Simulation summary

Task: estimate the r2SCAN, at 300 K with vibrations result for CaZrNi2As2 in P-3m1.
Answer: volume at 300 K with vibrations by r2SCAN 17.70 Å³ per atom